compound & symmetry & theory & ΔE$_{f}$ [eV atom⁻¹] \\
\hline
RuW$_{2}$C & Amm2 & r²SCAN & 0.0 \\
Be$_{2}$Cu$_{2}$GeO$_{5}$ & Cc & r²SCAN & -1.8 \\